Computed values

Crystal; Space group; Case; Method; Electron affinity (EA) [eV]
tetragonal SrAgTeF; P4/nmm; (1 0 0) surface plane, d_slab = 6.4 Å; HISS; 2.45